Simulation summary

Within MS2, HfTiTaPd (space group P4mm) is found to have a DOS near EF (about ±0.2 eV) of 0.856 states/eV per atom and an average vF of 4.032 10⁵ m/s.
Within MS-B86bl, PdAuCuIn (space group Pmmm) is found to have a DOS near EF (about ±0.2 eV) of 0.351 states/eV per atom and an average vF of 7.871 10⁵ m/s.
Within PBEsol+SOC, LiRh2Ga (space group Fm-3m) is found to have a DOS near EF (about ±0.2 eV) of 0.772 states/eV per atom and an average vF of 4.912 10⁵ m/s.
Within optPBE-vdW, CoAu2In2 (space group P3m1) is found to have a DOS near EF (about ±0.2 eV) of 0.799 states/eV per atom, a spin polarisation in the vicinity of the Fermi level of -46.99 % and a maximum atom-resolved spin moment of 1.058 μB.
HfTiZnGa (space group I-4m2) was studied in DFT (r2SCAN), where its DOS near EF (about ±0.2 eV) equals 0.734 states/eV per atom, its average vF equals 3.486 10⁵ m/s, its orientationally averaged unscreened plasma frequency equals 3.771 eV, its Drude plasma frequency for light polarized in the basal plane equals 4.211 eV, its Drude plasma energy ħω_p along the c axis equals 2.685 eV and its ⟨ρλ⟩ (orientational average) equals 13.13 10⁻¹⁶ Ω m².
FeAuNi (space group I4mm) was studied in SCAN, where its DOS near EF (about ±0.2 eV) equals 0.760 states/eV per atom, its average vF equals 3.592 10⁵ m/s, its spin polarisation in the vicinity of the Fermi level equals -69.26 % and its maximum atom-resolved spin moment equals 3.134 μB.
Within HSEsol, SnAg4In3 (space group P-6m2) (remark: doubtful) is found to have a DOS near EF (about ±0.2 eV) of 0.335 states/eV per atom.
Within DFT (r2SCAN), HfWPt4 (space group Pmmm) is found to have a DOS near EF (about ±0.2 eV) of 0.461 states/eV per atom, a Voigt–Reuss–Hill shear modulus of 105.8 GPa, a Hill-averaged Young's modulus of 279.7 GPa, a Poisson's ratio (Hill) of 0.322, an isotropic aggregate VP of 4.503 km/s and a speed of sound (shear waves, polycrystal) of 2.309 km/s.
Within hybrid DFT (HSE06), NbMn4Mg (space group F-43m) is found to have a DOS near EF (about ±0.2 eV) of 0.321 states/eV per atom, a spin polarisation in the vicinity of the Fermi level of 66.64 % and a maximum atom-resolved spin moment of 4.089 μB.
Within DFT (PBEsol), ordered Zr0.5Ti0.5NbN2 (space group Pmm2) is found to have a DOS near EF (about ±0.2 eV) of 0.365 states/eV per atom, a Voigt–Reuss–Hill shear modulus of 168.9 GPa, a Hill-averaged Young's modulus of 427.6 GPa, a Poisson's ratio (Hill) of 0.266, an isotropic aggregate VP of 8.387 km/s and a speed of sound (shear waves, polycrystal) of 4.736 km/s.
FrPtF6 (space group R-3m) (+2% biaxial strain in the (0001) plane, other dimensions held) was studied in SCAN, where its DOS near EF (about ±0.2 eV) equals 1.729 states/eV per atom.
Within SG4, In2Ga (space group C2/m) is found to have a DOS near EF (about ±0.2 eV) of 0.411 states/eV per atom.